First-principles data

compound & space group & case & method & remark & result \\
\hline
CuSnS$_3$ & P2$_1$/m & - & rev-vdW-DF2 & - & cell parameter a 6.830 Å; length of lattice vector b 3.597 Å; lattice parameter c 9.301 Å; theoretical density 4.120 g cm⁻³; average nearest-neighbor distance 2.357 Å; conventional-cell β 100.8 ° \\
wurtzite CdSe & P6$_3$mc & Bi$_{Cd}$, 1-in-18 replacement & DFT-r2SCAN & - & cell parameter a 4.359 Å; lattice parameter c 7.163 Å; relative change in mean atomic volume 2.075 % \\
WRh$_3$ & P6$_3$/mmc & Pd$_{W}$, 1-in-6 replacement & DFT-r2SCAN & - & cell parameter a 5.463 Å; lattice parameter c 4.350 Å; doped-site bond distance d$_{avg}$, averaged over the 12 nearest neighbours 2.736 Å; relative change in mean atomic volume 0.104 % \\
Tl$_2$PdBr$_4$ & P4/mmm & - & DFT-r2SCAN & - & cell parameter a 7.498 Å; lattice parameter c 4.339 Å \\
CdO & Fm-3m & Br substituting for O, 1 in 16 & DFT-r2SCAN & - & cell parameter a 4.809 Å; doped-site bond distance d$_{avg}$, averaged over the 6 nearest neighbours 2.634 Å; relative change in mean atomic volume 5.453 % \\
Al$_2$SnO$_5$ & Cmcm & - & DFT-r2SCAN & - & cell parameter a 3.637 Å; length of lattice vector b 9.571 Å; lattice parameter c 10.06 Å \\
In5AlPSb5 & P1 & Ga substituting for In (site 2 of 5), 1 in 20 & DFT-r2SCAN & - & cell parameter a 4.497 Å; length of lattice vector b 9.001 Å; lattice parameter c 10.06 Å; doped-site bond distance d$_{avg}$, averaged over the 4 nearest neighbours 2.602 Å; relative change in mean atomic volume -0.820 % \\
beta-HgS & - & Ta$_{Hg}$, 1-in-16 replacement & DFT-r2SCAN & - & cell parameter a 5.951 Å; doped-site bond distance d$_{avg}$, averaged over the 4 nearest neighbours 2.360 Å; relative change in mean atomic volume 0.625 % \\
Sr4IrO6 & R-3c & Rh substituting for Ir, 1 in 4 & DFT-r2SCAN & - & cell parameter a 9.753 Å; lattice parameter c 11.84 Å; doped-site bond distance d$_{avg}$, averaged over the 6 nearest neighbours 2.101 Å; relative change in mean atomic volume 0.021 % \\
GeSb2Te4 & R3m & - & rev-vdW-DF2 & - & cell parameter a 4.247 Å; lattice parameter c 42.59 Å \\
SrMg5Zn2 & Immm & In substituting for Mg (10-fold site), 1 in 15 & DFT-r2SCAN & - & cell parameter a 4.224 Å; length of lattice vector b 8.320 Å; lattice parameter c 10.78 Å; doped-site bond distance d$_{avg}$, averaged over the 10 nearest neighbours 3.047 Å; relative change in mean atomic volume -0.456 % \\
Sn$_3$GeSi$_2$ & Cm & - & DFT-r2SCAN & - & cell parameter a 14.11 Å; length of lattice vector b 4.284 Å; lattice parameter c 12.12 Å \\
ZrAu3Al2 & P63/mmc & - & DFT-r2SCAN & - & cell parameter a 4.421 Å; lattice parameter c 12.43 Å \\
Mo2P3 & Amm2 & - & DFT-r2SCAN & - & cell parameter a 8.198 Å; length of lattice vector b 3.313 Å; lattice parameter c 5.735 Å; theoretical density 6.072 g cm⁻³; average nearest-neighbor distance 2.323 Å; average distance d$_{avg}$ from P to the 4 nearest atoms 2.386 Å \\
AgHg$_2$GaTe$_4$ & I$\bar{4}$2m & Tl$_{Hg}$, 1-in-8 replacement & DFT-r2SCAN & - & cell parameter a 6.490 Å; lattice parameter c 12.74 Å; doped-site bond distance d$_{avg}$, averaged over the 4 nearest neighbours 3.016 Å; relative change in mean atomic volume 1.530 % \\
BeZn$_3$Se$_4$ & P$\bar{4}$3m & - & DFT-HSE06 & - & cell parameter a 5.562 Å; theoretical density 5.029 g cm⁻³; average nearest-neighbor distance 2.340 Å; average distance d$_{avg}$ from Se to the 4 nearest atoms 2.411 Å \\
MgMoPt$_6$ & P4/mmm & Al$_{Mg}$, 1-in-4 replacement & DFT-r2SCAN & - & cell parameter a 3.923 Å; lattice parameter c 7.885 Å; doped-site bond distance d$_{avg}$, averaged over the 12 nearest neighbours 2.781 Å; relative change in mean atomic volume -0.280 % \\
Cd$_3$Zn$_3$Se$_2$Te$_4$ & Pm & - & DFT-r2SCAN & - & cell parameter a 7.571 Å; length of lattice vector b 4.377 Å; lattice parameter c 10.75 Å \\
Ti$_2$W$_5$ & Fmmm & Zr$_{Ti}$, doped with 12.5% zirconium & DFT-r2SCAN & - & cell parameter a 3.180 Å; length of lattice vector b 4.520 Å; lattice parameter c 31.52 Å; doped-site bond distance d$_{avg}$, averaged over the 8 nearest neighbours 2.789 Å; relative change in mean atomic volume 0.998 % \\
Cu$_6$ZnGa & P$\bar{6}$m2 & Si$_{Ga}$, 1-in-6 replacement & DFT-r2SCAN & - & cell parameter a 5.140 Å; lattice parameter c 4.181 Å; doped-site bond distance d$_{avg}$, averaged over the 12 nearest neighbours 2.542 Å; relative change in mean atomic volume -0.373 % \\
NiWO4 & P2/c & As substituting for W, 25% As & DFT-r2SCAN & not the ground state & cell parameter a 4.520 Å; length of lattice vector b 5.582 Å; lattice parameter c 4.862 Å; doped-site bond distance d$_{avg}$, averaged over the 6 nearest neighbours 1.872 Å; relative change in mean atomic volume -3.560 % \\
U$_2$Ni$_{12}$P$_7$ & P$\bar{6}$ & - & DFT-PBEsol & - & cell parameter a 8.964 Å; lattice parameter c 3.628 Å \\
Mn$_3$Cu$_4$Ge$_2$ & P$\bar{6}$2m & As$_{Ge}$, 1-in-6 replacement & DFT-PBEsol & - & cell parameter a 6.912 Å; lattice parameter c 2.722 Å; doped-site bond distance d$_{avg}$, averaged over the 11 nearest neighbours 2.584 Å; relative change in mean atomic volume 0.638 % \\
Ga6AlP3As4 & Imm2 & - & DFT-r2SCAN & - & cell parameter a 3.942 Å; length of lattice vector b 3.942 Å; lattice parameter c 39.03 Å \\
Ag$_4$HgGe$_2$S$_7$ & Cc & Cd$_{Ag}$ (site 2 of 4), 1-in-8 replacement & DFT-r2SCAN & - & cell parameter a 17.96 Å; length of lattice vector b 6.839 Å; lattice parameter c 10.54 Å; doped-site bond distance d$_{avg}$, averaged over the 4 nearest neighbours 2.557 Å; relative change in mean atomic volume 1.792 % \\
Ge$_7$Si$_4$C & Cm & - & DFT-r2SCAN & - & cell parameter a 14.25 Å; length of lattice vector b 3.814 Å; lattice parameter c 9.133 Å \\
VMnFeGa & F$\bar{4}$3m & Mg$_{Mn}$, 1-in-8 replacement & DFT-PBEsol & - & cell parameter a 5.716 Å; doped-site bond distance d$_{avg}$, averaged over the 8 nearest neighbours 2.552 Å; relative change in mean atomic volume 1.636 % \\
Sr$_3$PtGa$_3$Ge$_2$ & P31m & - & DFT-r2SCAN & - & cell parameter a 7.250 Å; lattice parameter c 4.510 Å \\
Ni2AgSn4 & R-3m & Mn substituting for Ni, 1 in 8 & DFT-PBEsol & - & cell parameter a 4.223 Å; lattice parameter c 26.67 Å; doped-site bond distance d$_{avg}$, averaged over the 8 nearest neighbours 2.672 Å; relative change in mean atomic volume 0.800 % \\
MgRh$_2$NiN & P4/mmm & - & DFT-r2SCAN & - & cell parameter a 4.076 Å; lattice parameter c 3.711 Å \\
CsLaTe$_2$ & R3m & Bi$_{Te}$ (site 1 of 2), 1-in-14 replacement & DFT-r2SCAN & - & cell parameter a 4.774 Å; lattice parameter c 26.98 Å; doped-site bond distance d$_{avg}$, averaged over the 3 nearest neighbours 3.322 Å; relative change in mean atomic volume 0.680 % \\
Cu$_2$Al$_3$ & P$\bar{3}$m1 & Ge$_{Al}$ (6-fold site), 1-in-18 replacement & DFT-r2SCAN & - & cell parameter a 4.111 Å; lattice parameter c 5.007 Å; doped-site bond distance d$_{avg}$, averaged over the 6 nearest neighbours 2.528 Å; relative change in mean atomic volume 0.827 % \\